Computed values

Within DD-r²SCANH with spin-orbit coupling, cubic perovskite CsCaBr$_{3}$ is found to have a calculated E$_{g}$ of 7.3 eV.
Within r²SCAN, Na4TiO(PO4)2 in Aem2 is found to have a calculated density of 2.79 g/cc, an E$_{compound}$ − E$_{competing}$ phases of -12 meV atom⁻¹ and an energy of cohesion of 5.19 eV per atom.